[revTPSS] Ag2Pd4Al (P1) (remark: doubtful: it includes the strain energy of another functional's geometry): formation energy referenced to the R-3 phases of Ag6Al and Pd6Al = -43.67 meV atom⁻¹